DFT results

Formula; Space group; Functional; Remark; Highest phonon wavenumber at q = 0 (without LO–TO splitting) [cm⁻¹]
orthorhombic MnCa2O3; Immm; PBEsol; without LO-TO splitting; 661
orthorhombic NiCo2Zr2; Immm; EAM (force field); without LO-TO splitting; 324
tetragonal BeCN2; I-4m2; r2SCAN; without LO-TO splitting; 2184
tetragonal VNbC; I-42d; PBEsol; without LO-TO splitting; 713